Calculated properties

With DFT-HSE06, we obtain for Al5Co2RhRu2 [Pm, no. 6] a density of states N(E) averaged over approximately EF ± 0.4 eV of 0.196 states/eV per atom.